Calculated properties

With HSE06 on r²SCAN+rVV10 geometries, we obtain for HfS2 (P-3m1) with Br on 2.08% of the S sites (6.2×10²⁰ cm⁻³) (bulk layered crystal, periodic array of neutral dopants, at the undoped r2SCAN+rVV10 lattice, no spin-orbit coupling) (remark: this method missed its lab check) a calculated change in the band gap (undoped host with as many electrons in jellium) of -0.010 eV, an optical effective mass (undoped host with as many electrons in jellium) of 0.653 m_e and a unscreened plasma energy (undoped host with as many electrons in jellium) of 1.14 eV.

Calculations on GaAlAs2 (P-4m2) with Si on 6.25% of the Ga sites (6.8×10²⁰ cm⁻³) (ordered alloy, periodic array of neutral dopants, at the undoped r2SCAN lattice, no spin-orbit coupling) with HSE06 on r²SCAN geometries (remark: this method missed its lab check) yield a calculated change in the band gap (undoped host with as many electrons in jellium) of -0.018 eV.

With DFT (r2SCAN), we obtain for GaN (space group P6_3mc) doped with 6.1×10²⁰ cm⁻³ of Cl replacing 1.39% of the N atoms (periodically repeated neutral dopants, lattice constants fixed at the undoped r2SCAN values, no SOC) (remark: the same calculation in HSE06 missed its lab check) a calculated change in the band gap (undoped host with as many electrons in jellium) of -0.023 eV, a rise of the absorption edge (undoped host with as many electrons in jellium) of 1.509 eV, an optical effective mass (undoped host with as many electrons in jellium) of 0.462 m_e and a unscreened plasma energy (undoped host with as many electrons in jellium) of 1.91 eV.

Calculations on 2H-WSe2 (space group P63/mmc) with Zr replacing 4.17% of the W atoms (6.7×10²⁰ cm⁻³) (bulk layered material, ordered neutral dopants, lattice constants fixed at pristine r2SCAN+rVV10 values, SOC neglected) with r²SCAN on r²SCAN+rVV10 geometries (remark: the same calculation in HSE06 missed its lab check) yield a calculated change in the band gap (undoped host with as many holes in jellium) of 0.013 eV.

With TASK on r²SCAN geometries, we obtain for Li-doped ZnSe (F-43m, 6.9×10²⁰ cm⁻³, 3.12% of Zn sites substituted) (periodically repeated neutral dopants, lattice constants fixed at the undoped r2SCAN values, no SOC) (remark: the same calculation in HSE06 missed its lab check) a calculated change in the band gap (undoped host with as many holes in jellium) of 0.019 eV, a rise of the absorption edge (undoped host with as many holes in jellium) of 0.291 eV, an optical effective mass (undoped host with as many holes in jellium) of 0.697 m_e and a unscreened plasma energy (undoped host with as many holes in jellium) of 1.17 eV.

With LAK on r²SCAN geometries, we obtain for InAlP2:Zn (P-4m2, [Zn] = 6.8×10²⁰ cm⁻³, 6.25% of Al sites) (neutral dopants arranged periodically in an ordered alloy, fixed undoped r2SCAN cell, without spin-orbit interaction) (remark: the same calculation in HSE06 missed its lab check) a calculated change in the band gap (undoped host with as many holes in jellium) of 0.024 eV, an optical effective mass (undoped host with as many holes in jellium) of 0.705 m_e and a unscreened plasma energy (undoped host with as many holes in jellium) of 1.15 eV.

With LAK on r²SCAN+rVV10 geometries, we obtain for 2H-WS2 (space group P63/mmc) with Sb replacing 2.08% of the S atoms (7.7×10²⁰ cm⁻³) (bulk layered material, ordered neutral dopants, lattice constants fixed at pristine r2SCAN+rVV10 values, SOC neglected) (remark: the same calculation in HSE06 missed its lab check) a calculated change in the band gap (undoped host with as many holes in jellium) of 0.003 eV, an optical effective mass (undoped host with as many holes in jellium) of 0.777 m_e and a unscreened plasma energy (undoped host with as many holes in jellium) of 1.17 eV.

Calculations on anatase TiO2 (I41/amd) with W on 3.12% of the Ti sites (9.1×10²⁰ cm⁻³) (periodic array of neutral dopants, at the undoped r2SCAN lattice, no spin-orbit coupling) with DFT (r2SCAN) (remark: the same calculation in HSE06 missed its lab check) yield a calculated change in the band gap (undoped host with as many electrons in jellium) of 0.085 eV, an optical effective mass (undoped host with as many electrons in jellium) of 1.11 m_e and a unscreened plasma energy (undoped host with as many electrons in jellium) of 1.51 eV.